Simulation summary

DFT-r2SCAN run on hexagonal HfZr3Ti5 (#187) finished: net spin moment = 0.0 μB per atom
r2SCAN+rVV10 run on monoclinic Na2SnS3 (#12) finished: net spin moment = 0.0 μB per atom
DFT-r2SCAN run on orthorhombic Bi2Si2O7 (#41) finished: net spin moment = 0.0 μB per atom
r2SCAN+rVV10 run on trigonal Cd(OH)F (cadmium hydroxyfluoride) (#164) finished: net spin moment = 0.0 μB per atom